Calculated properties

## adsorbed WCl5 on CH3-terminated amorphous SiO2, with 4.1 CH3 per nm² bonded to surface Si, non-dissociative adsorption, θ = 0.69 nm⁻²
r2SCAN+rVV10 results
remark: one small patch, and a learned potential made the glass
E_def(surface): 0.23 eV
adsorbate strain energy (distortion/interaction analysis): 0.39 eV
interaction energy of the deformed adsorbate and surface: -1.20 eV
nonlocal dispersion contribution to the adsorption energy: -0.44 eV
zero-point vibrational energy difference upon adsorption: 0.03 eV
highest harmonic wavenumber of the adsorbate: 405 cm^-1

## ZrCl4 on a fluorinated β-Ga2O3(010) slab with 2.9 terminal and 8.7 bridging F per square nanometre, non-dissociative adsorption, θ = 0.73 nm⁻²
r2SCAN+rVV10 results
remark: the surface is metastable, as it has a lower form; a bond of the surface opens
E_def(surface): 3.23 eV
adsorbate strain energy (distortion/interaction analysis): 3.57 eV
interaction energy of the deformed adsorbate and surface: -9.15 eV
nonlocal dispersion contribution to the adsorption energy: -0.67 eV
zero-point vibrational energy difference upon adsorption: 0.06 eV
highest harmonic wavenumber of the adsorbate: 406 cm^-1

## NMe3 adsorbed on bare Si(100), with buckled dimers (p(2×2)), coverage 0.85 per nm², intact
r2SCAN+rVV10 results
E_def(surface): 0.32 eV
adsorbate strain energy (distortion/interaction analysis): 0.09 eV
interaction energy of the deformed adsorbate and surface: -2.29 eV
nonlocal dispersion contribution to the adsorption energy: -0.33 eV

## CoCp(CO)2 adsorbed on fluorinated monoclinic HfO2(-111), with 18.3 F per nm², non-dissociative adsorption, θ = 0.76 nm⁻²
r2SCAN+rVV10 results
remark: the surface is metastable, as it has a lower form; a bond of the surface opens
E_def(surface): 0.55 eV
adsorbate strain energy (distortion/interaction analysis): 0.07 eV
interaction energy of the deformed adsorbate and surface: -1.57 eV
nonlocal dispersion contribution to the adsorption energy: -0.44 eV

## NMe3 adsorbed on bare NiAl(110), non-dissociative adsorption, θ = 1.08 nm⁻²
r2SCAN+rVV10 results
E_def(surface): 0.19 eV
adsorbate strain energy (distortion/interaction analysis): 0.06 eV
interaction energy of the deformed adsorbate and surface: -1.36 eV
nonlocal dispersion contribution to the adsorption energy: -0.35 eV

## C2H6 adsorbate on OH/NH-terminated β-Si3N4(0001) (6.0 OH nm⁻², 6.0 NH nm⁻²), non-dissociative adsorption, θ = 0.67 nm⁻²
r2SCAN+rVV10 results
remark: the surface is metastable, as it has a lower form
E_def(surface): 0.00 eV
adsorbate strain energy (distortion/interaction analysis): 0.00 eV
interaction energy of the deformed adsorbate and surface: -0.27 eV
nonlocal dispersion contribution to the adsorption energy: -0.18 eV

## AlCl3 adsorbed at the bare (100) face of cubic TaN, distorted, non-dissociative adsorption, θ = 0.65 nm⁻²
r2SCAN+rVV10 results
remark: the thin slab distorts; the surface is metastable, as it has a lower form
E_def(surface): 0.60 eV
adsorbate strain energy (distortion/interaction analysis): 0.96 eV
interaction energy of the deformed adsorbate and surface: -4.95 eV
nonlocal dispersion contribution to the adsorption energy: -0.45 eV
zero-point vibrational energy difference upon adsorption: 0.04 eV
highest harmonic wavenumber of the adsorbate: 780 cm^-1

## atomic O adsorbed on bare Pt(111), coverage 0.94 per nm²
r2SCAN+rVV10 results
remark: the program warned about an electronic state
E_def(surface): 0.26 eV
interaction energy of the deformed adsorbate and surface: -4.47 eV
nonlocal dispersion contribution to the adsorption energy: -0.12 eV
zero-point vibrational energy difference upon adsorption: 0.08 eV
highest harmonic wavenumber of the adsorbate: 439 cm^-1

## (2,4-dimethylpentadienyl)(ethylcyclopentadienyl)ruthenium adsorbed on TiN(111), with a full layer of O in the places of the next N, and H on one O in three, non-dissociative adsorption, θ = 1.08 nm⁻²
r2SCAN+rVV10 results
remark: an idealized termination
E_def(surface): 0.03 eV
adsorbate strain energy (distortion/interaction analysis): 0.05 eV
interaction energy of the deformed adsorbate and surface: -1.29 eV
nonlocal dispersion contribution to the adsorption energy: -0.78 eV

## C2H4 on clean C54-TiSi2(001), non-dissociative adsorption, θ = 0.64 nm⁻²
r2SCAN+rVV10 results
remark: the thin slab distorts; the surface is metastable, as it has a lower form
E_def(surface): 0.28 eV
adsorbate strain energy (distortion/interaction analysis): 3.28 eV
interaction energy of the deformed adsorbate and surface: -5.20 eV
nonlocal dispersion contribution to the adsorption energy: -0.24 eV
zero-point vibrational energy difference upon adsorption: 0.03 eV
highest harmonic wavenumber of the adsorbate: 3013 cm^-1

## benzaldehyde adsorbed on amorphous Al2O3 with 7.2 OH per nm², non-dissociative adsorption, θ = 0.90 nm⁻²
r2SCAN+rVV10 results
remark: one small patch, and a learned potential made the glass; the surface is metastable, as it has a lower form
E_def(surface): 0.54 eV
adsorbate strain energy (distortion/interaction analysis): 0.10 eV
interaction energy of the deformed adsorbate and surface: -1.83 eV
nonlocal dispersion contribution to the adsorption energy: -0.45 eV

## atomic chlorine adsorbed on the clean (110) facet of Cu, areal density of adsorbates: 0.93 nm⁻²
r2SCAN+rVV10 results
E_def(surface): 0.07 eV
interaction energy of the deformed adsorbate and surface: -3.95 eV
nonlocal dispersion contribution to the adsorption energy: -0.14 eV
zero-point vibrational energy difference upon adsorption: 0.03 eV
highest harmonic wavenumber of the adsorbate: 312 cm^-1

## TMA on the clean GaP(110) surface, non-dissociative adsorption, θ = 0.80 nm⁻²
r2SCAN+rVV10 results
E_def(surface): 0.61 eV
adsorbate strain energy (distortion/interaction analysis): 2.48 eV
interaction energy of the deformed adsorbate and surface: -4.51 eV
nonlocal dispersion contribution to the adsorption energy: -0.36 eV

## AlCl3/Ge(110):H, with each top-layer Ge bonded to a single H, non-dissociative adsorption, θ = 0.74 nm⁻²
r2SCAN+rVV10 results
E_def(surface): 0.10 eV
adsorbate strain energy (distortion/interaction analysis): 0.26 eV
interaction energy of the deformed adsorbate and surface: -1.12 eV
nonlocal dispersion contribution to the adsorption energy: -0.27 eV
zero-point vibrational energy difference upon adsorption: 0.02 eV
highest harmonic wavenumber of the adsorbate: 571 cm^-1

## GaMe3 adsorbed on diamond(100)-(2×1), with one H on each dimer atom, coverage 0.99 per nm², intact
r2SCAN+rVV10 results
E_def(surface): 0.00 eV
adsorbate strain energy (distortion/interaction analysis): 0.01 eV
interaction energy of the deformed adsorbate and surface: -0.46 eV
nonlocal dispersion contribution to the adsorption energy: -0.33 eV

## CF2 on bare wurtzite-structured ZnO(10-10), non-dissociative adsorption, θ = 0.75 nm⁻²
r2SCAN+rVV10 results
remark: a bond of the surface opens
E_def(surface): 1.88 eV
adsorbate strain energy (distortion/interaction analysis): 0.19 eV
interaction energy of the deformed adsorbate and surface: -4.46 eV
nonlocal dispersion contribution to the adsorption energy: -0.17 eV
zero-point vibrational energy difference upon adsorption: 0.11 eV
highest harmonic wavenumber of the adsorbate: 1052 cm^-1

## SiH2Cl2 on an initially clean (110) surface of InP, non-dissociative adsorption, θ = 0.68 nm⁻²
r2SCAN+rVV10 results
remark: at best metastable, as a reacted form is lower in r2SCAN+rVV10
E_def(surface): 0.56 eV
adsorbate strain energy (distortion/interaction analysis): 3.57 eV
interaction energy of the deformed adsorbate and surface: -4.88 eV
nonlocal dispersion contribution to the adsorption energy: -0.37 eV
zero-point vibrational energy difference upon adsorption: 0.02 eV
highest harmonic wavenumber of the adsorbate: 2270 cm^-1

## Si(nPr)Cl3 adsorbed on hydroxylated anatase TiO2(001), with 4.7 terminal OH per nm², coverage 0.78 per nm², intact
r2SCAN+rVV10 results
remark: the real surface's reconstruction is left out
E_def(surface): 2.25 eV
adsorbate strain energy (distortion/interaction analysis): 2.94 eV
interaction energy of the deformed adsorbate and surface: -6.01 eV
nonlocal dispersion contribution to the adsorption energy: -0.66 eV

## SiMe2(NMe2)2 adsorbed on a free monolayer of MoS2, with one top S in 16 missing, coverage 0.72 per nm², intact
r2SCAN+rVV10 results
E_def(surface): 0.00 eV
adsorbate strain energy (distortion/interaction analysis): 0.12 eV
interaction energy of the deformed adsorbate and surface: -0.73 eV
nonlocal dispersion contribution to the adsorption energy: -0.54 eV

## WF6 adsorbate on a bare β-Mo2N(001) slab, non-dissociative adsorption, θ = 0.69 nm⁻²
r2SCAN+rVV10 results
remark: the surface is metastable, as it has a lower form
E_def(surface): 0.63 eV
adsorbate strain energy (distortion/interaction analysis): 5.25 eV
interaction energy of the deformed adsorbate and surface: -9.29 eV
nonlocal dispersion contribution to the adsorption energy: -0.59 eV